Simulation summary

| compound | space group | case | method | remark | result |
|---|---|---|---|---|---|
| GeSiB5 | C2 | - | GGA-PBEsol | - | formation energy 0.02 eV per atom |
| Li2Hf3N4 | R-3m | - | GGA-PBEsol | - | bulk modulus 184 GPa |
| Ca2FeGaO6 | P21/c | - | r2SCAN+rVV10 | - | net magnetic moment 0.00 μB per atom |
| alpha-PbBiVO5 | - | - | HSE | - | calculated least direct gap 4.06 eV |
| AgZn2AlTe4 | I-42m | interstitial H | r2SCAN+rVV10, against HSE06's band edges | - | defect's donor level, below the conduction-band bottom 1.18 eV; defect's acceptor level, above the valence-band top 0.89 eV; defect's deepest level, from the nearer band edge 0.89 eV |
| CsV6Sb6 | C2/m | - | r2SCAN+rVV10 | - | net magnetic moment 0.00 μB per atom |
| W7Re2B4C7 | Pmm2 | - | r²SCAN | - | shear modulus 296 GPa; Young's modulus 709 GPa |
| Sc2Ni3Ga | P63/mmc | (10-12) facet | RPBE | - | adsorption energy of whole N2 in RPBE -0.50 eV |
| ScSiTe | P-3m1 | - | r²SCAN | - | calculated band gap 0.00 eV |
| Na4MgAl2GeO8 | Pc | - | derived from HSE06, and from the study of self-trapping (r2SCAN, with the carrier's self-interaction removed), with any spin-orbit correction | - | calculated band gap, with any spin-orbit shift, less the depth of the self-trapped hole's level 2.79 eV |
| LiInN | P-6m2 | - | HSE | - | calculated band gap 1.40 eV |
| PbHf2O5 | P-1 | - | r²SCAN | - | net magnetic moment 0.00 μB per atom |
| NbPS | Immm | (011) facet | r2SCAN+rVV10 | - | surface energy 0.67 J/m² |
| Dy2Ru2BeSi3 | Amm2 | - | r²SCAN | - | energy above competing phases 53 meV/atom; states at Fermi level 0.60 per eV per atom |
| CeTi4C2O4 | P2/m | - | r²SCAN | the magnetic order is undecided | net magnetic moment 0.10 μB per atom |
| HoCo2In | Pmma | (001) facet | RPBE | - | adsorption energy of H by RPBE -0.29 eV; adsorption energy of N by RPBE -0.28 eV; adsorption energy of H less that of N by RPBE -0.02 eV |
| Co6GeSi | P4/mmm | - | r²SCAN | - | formation energy -0.13 eV per atom |
| SbPS4 (antimony thiophosphate) | P-1 | - | a fit to the RPA's screening (on r2SCAN's bands) | - | inverse range of the screening 1.20 Å⁻¹ |
| IrVO4 | I41md | - | HSE | - | largest atomic moment 0.86 μB; magnetisation 0.38 T |
| Sr12PdSn5O24 | P-1 | - | r2SCANh | - | calculated band gap with spin-orbit coupling 3.24 eV; density 5.80 g/cm³; energy above competing phases 7 meV/atom |
| Na2LiTl3Cu2In2S10 | C2 | - | r²SCAN | - | density 4.60 g/cm³; energy above competing phases 43 meV/atom; cohesive energy 3.28 eV/atom |
| ScHfSi4 | Amm2 | - | r²SCAN | - | volume 16.5 Å³ per atom |
| LiAlP2S6 | C2 | (001) surface | r2SCAN+rVV10 | - | semilocal ionisation energy 6.72 eV; semilocal electron affinity 3.69 eV |
| SmWN3 | Pna21 | - | HSE | - | density 10.16 g/cm³; energy above competing phases -26 meV/atom |
| Ca2Th2C5 | Pbam | - | r²SCAN | - | net magnetic moment 0.00 μB per atom |
| PaRu3 | Pm-3m | - | r²SCAN | - | net magnetic moment 0.00 μB per atom |
| Y4Si3 | I-43d | - | a learned potential, on a structure that the potential relaxed and DFT didn't | - | volume by a learned potential, on a structure that it relaxed and DFT didn't 23.79 Å³ per atom; formation energy by a learned potential, on a structure that it relaxed and DFT didn't -0.811 eV per atom; energy above rivals by a learned potential, on a structure that it relaxed and DFT didn't 23 meV per atom |
| BaScZr2N4 | R-3m | - | r²SCAN | - | volume 13.7 Å³ per atom |
| Al2SbAs | Pmn21 | (120) facet | r²SCAN | - | surface energy 0.62 J/m² |
| Cu3SiTe4 | I-42m | - | r2SCAN+rVV10 | - | bulk modulus 64 GPa |
| CaSi2Se5 | Pbam | - | r²SCAN | - | formation energy -0.95 eV per atom |
| AlB3O6 | C2/m | - | r2SCAN+rVV10 | - | volume 10.8 Å³ per atom |